Computed values

When fluorite-type CoSi2 in Fm-3m (-3% uniaxial strain along [001]) is calculated with PBEsol, the electronic DOS in a window of about ±0.2 eV centered on the Fermi energy is 0.339 states/eV per atom, the ⟨v_F⟩ is 7.442 10⁵ m/s, the ħω_p (directional average) is 6.491 eV, the intraband plasma energy for polarisation parallel to the basal plane is 6.594 eV, the unscreened plasma frequency along c is 6.280 eV and the orientationally averaged ρλ figure of merit is 9.136 10⁻¹⁶ Ω m². Experiment gives unstrained CoSi2 (Fm-3m) a plasma energy of 5.8 eV (optical).